Formula	Case	Theory	Remark	net growth per cycle (GPC) of Si at 200 °C [atoms/nm²]	net growth per cycle (GPC) of Ti at 200 °C [atoms/nm²]	net growth per cycle (GPC) of Si at 300 °C [atoms/nm²]	net growth per cycle (GPC) of Ti at 300 °C [atoms/nm²]
thermal ALD of TiSi$_2$ on silicon-terminated TiSi$_2$(111) (C54 structure) with TiF$_4$ as the precursor followed by SiH$_2$Cl$_2$ as the co-reactant	doses: 10 Pa for 2 s then 100 Pa for 10 s, with 5 s purges	a mean-field microkinetic model on rev-vdW-DF2 (worse than guessing on published processes)	this model missed its lab check; some by-products' volatility is assumed; saturation is unsure, as dense layers rebuild the surface; self-limited growth	0.35	0.17	1.0	0.52